First-principles data

[DD-r2SCAN] α-Al2O3 (R-3c), Ca on Al's site next to Cl on O's site, in its lowest form at each charge (remark: the supercell may bias an open shell's anisotropy; not checked against measurements): lowest principal value of the elastic dipole (positive if it expands the crystal) (charge +1, Fermi level at the valence band top) = 30.6 eV, middle principal value of the elastic dipole (positive if it expands the crystal) (charge +1, Fermi level at the valence band top) = 36.2 eV, highest principal value of the elastic dipole (positive if it expands the crystal) (charge +1, Fermi level at the valence band top) = 50.2 eV
[DFT-HSE06] B4 ZnO, (N_O–Ga_Zn) defect complex, in its lowest form at each charge (remark: not checked against measurements): lowest principal value of the elastic dipole (positive if it expands the crystal) (charge +1, Fermi level at the valence band top) = -0.8 eV, middle principal value of the elastic dipole (positive if it expands the crystal) (charge +1, Fermi level at the valence band top) = 3.5 eV, highest principal value of the elastic dipole (positive if it expands the crystal) (charge +1, Fermi level at the valence band top) = 3.5 eV
[DFT-r2SCAN] cubic AlAs, (Si_Al–Si_Al) defect complex, in its lowest form at each charge (remark: the pair may not be bound; not checked against measurements): lowest principal value of the elastic dipole (positive if it expands the crystal) (charge +2, Fermi level at the valence band top) = -3.5 eV, middle principal value of the elastic dipole (positive if it expands the crystal) (charge +2, Fermi level at the valence band top) = -3.3 eV, highest principal value of the elastic dipole (positive if it expands the crystal) (charge +2, Fermi level at the valence band top) = -3.1 eV
[DFT-HSE06] baddeleyite-type HfO2, (W_Hf–Sr_Hf) defect complex, in its lowest form at each charge (remark: not checked against measurements): lowest principal value of the elastic dipole (positive if it expands the crystal) (charge 0) = 5.8 eV, middle principal value of the elastic dipole (positive if it expands the crystal) (charge 0) = 12.1 eV, highest principal value of the elastic dipole (positive if it expands the crystal) (charge 0) = 15.2 eV
[DFT-HSE06] sphalerite-type CdTe, (V_Cd–Cl_Te) defect complex, in its lowest form at each charge (remark: not checked against measurements): lowest principal value of the elastic dipole (positive if it expands the crystal) (charge -1, Fermi level at the valence band top) = -7.7 eV, middle principal value of the elastic dipole (positive if it expands the crystal) (charge -1, Fermi level at the valence band top) = -7.7 eV, highest principal value of the elastic dipole (positive if it expands the crystal) (charge -1, Fermi level at the valence band top) = -5.3 eV
[DFT-r2SCAN] wurtzite AlN, (S_N–Li_Al) defect complex, in its lowest form at each charge (remark: not checked against measurements): lowest principal value of the elastic dipole (positive if it expands the crystal) (charge -1, Fermi level at the valence band top) = 9.8 eV, middle principal value of the elastic dipole (positive if it expands the crystal) (charge -1, Fermi level at the valence band top) = 20.4 eV, highest principal value of the elastic dipole (positive if it expands the crystal) (charge -1, Fermi level at the valence band top) = 21.5 eV
[DFT-HSE06] diamond-cubic Ge (Fd-3m, cubic), (N_Ge–Ga_Ge) defect complex, in its lowest form at each charge: lowest principal value of the elastic dipole (positive if it expands the crystal) (charge -2, Fermi level at the valence band top) = -14.4 eV, middle principal value of the elastic dipole (positive if it expands the crystal) (charge -2, Fermi level at the valence band top) = -14.2 eV, highest principal value of the elastic dipole (positive if it expands the crystal) (charge -2, Fermi level at the valence band top) = 5.0 eV
[DFT-HSE06] monoclinic ZrO2 (P21/c), interstitial Co, in the lowest form on its migration path (remark: a rival form or path lies close; the supercell may bias an open shell's anisotropy; not checked against measurements): lowest principal value of the elastic dipole (positive if it expands the crystal) (charge +3, Fermi level at the valence band top) = 2.0 eV, middle principal value of the elastic dipole (positive if it expands the crystal) (charge +3, Fermi level at the valence band top) = 12.5 eV, highest principal value of the elastic dipole (positive if it expands the crystal) (charge +3, Fermi level at the valence band top) = 15.8 eV
[DFT-r2SCAN] cubic Y2O3 (Ia-3), Ca on Y's site next to Zr on Y's site, in its lowest form at each charge (remark: the supercell may bias an open shell's anisotropy; not checked against measurements): lowest principal value of the elastic dipole (positive if it expands the crystal) (charge -1, Fermi level at the valence band top) = -4.4 eV, middle principal value of the elastic dipole (positive if it expands the crystal) (charge -1, Fermi level at the valence band top) = -3.0 eV, highest principal value of the elastic dipole (positive if it expands the crystal) (charge -1, Fermi level at the valence band top) = 0.1 eV
[DFT-HSE06] rhombohedral LaAlO3 (R-3c), Mg on Al's site next to N on O's site, in its lowest form at each charge (remark: rough, as the host's stress is far from linear; not checked against measurements): lowest principal value of the elastic dipole (positive if it expands the crystal) (charge +4, Fermi level at the valence band top) = 13.2 eV, middle principal value of the elastic dipole (positive if it expands the crystal) (charge +4, Fermi level at the valence band top) = 29.1 eV, highest principal value of the elastic dipole (positive if it expands the crystal) (charge +4, Fermi level at the valence band top) = 41.2 eV
[DFT-HSE06] zinc-blende InP (F-43m), C on P's site next to a vacancy of P, in its lowest form at each charge: lowest principal value of the elastic dipole (positive if it expands the crystal) (charge +2, Fermi level at the valence band top) = 0.4 eV, middle principal value of the elastic dipole (positive if it expands the crystal) (charge +2, Fermi level at the valence band top) = 0.5 eV, highest principal value of the elastic dipole (positive if it expands the crystal) (charge +2, Fermi level at the valence band top) = 3.1 eV
[HSEsol] β-Ga2O3 (C2/m), Ca on Ga's site next to Ge on Ga's site, in its lowest form at each charge (remark: not checked against measurements): lowest principal value of the elastic dipole (positive if it expands the crystal) (charge 0) = 10.5 eV, middle principal value of the elastic dipole (positive if it expands the crystal) (charge 0) = 12.7 eV, highest principal value of the elastic dipole (positive if it expands the crystal) (charge 0) = 15.6 eV
[DD-r2SCAN] wurtzite GaN (P63mc, hexagonal), (Zn_Ga–Fe_Ga) defect complex, in its lowest form at each charge (remark: not checked against measurements): lowest principal value of the elastic dipole (positive if it expands the crystal) (charge 0) = -1.2 eV, middle principal value of the elastic dipole (positive if it expands the crystal) (charge 0) = 4.3 eV, highest principal value of the elastic dipole (positive if it expands the crystal) (charge 0) = 4.8 eV
[DFT-r2SCAN] α-quartz SiO2 (P3221), C on Si's site next to interstitial Li, in its lowest form at each charge (remark: the supercell may bias an open shell's anisotropy; not checked against measurements): lowest principal value of the elastic dipole (positive if it expands the crystal) (charge 0) = -5.4 eV, middle principal value of the elastic dipole (positive if it expands the crystal) (charge 0) = -2.7 eV, highest principal value of the elastic dipole (positive if it expands the crystal) (charge 0) = 9.0 eV
[DD-r2SCAN] hexagonal La2O3 (P-3m1), Sr on La's site next to a vacancy of O, in its lowest form at each charge (remark: not checked against measurements): lowest principal value of the elastic dipole (positive if it expands the crystal) (charge +1, Fermi level at the valence band top) = 0.4 eV, middle principal value of the elastic dipole (positive if it expands the crystal) (charge +1, Fermi level at the valence band top) = 0.4 eV, highest principal value of the elastic dipole (positive if it expands the crystal) (charge +1, Fermi level at the valence band top) = 0.7 eV
[DFT-r2SCAN] rock-salt ZrN (Fm-3m, cubic), Pd_Zr (remark: not checked against measurements): lowest principal value of the elastic dipole (positive if it expands the crystal) = 2.7 eV, middle principal value of the elastic dipole (positive if it expands the crystal) = 4.0 eV, highest principal value of the elastic dipole (positive if it expands the crystal) = 6.0 eV